[r²SCAN + SOC + Boltzmann transport with a constant mean free path] BaRu3Sn6 in Cmcm, r2SCAN structure, axes c < a < b (remark: the same calculation in r2SCAN missed its lab check; so anisotropic that a polycrystal's value can lie far from the mean): apparent carrier density from the size of the mean Hall coefficient at 295 K = 1.00 ×10²² cm⁻³, Hall mobility at 295 K per nm of mean free path = 1.66 cm²/(V s)
[PBE0-D3(BJ)//ωB97X-D3(BJ)] gaseous YF, name: yttrium monofluoride (remark: not checked against measurements): vertical ionization energy = 6.51 eV, vertical electron affinity = 0.46 eV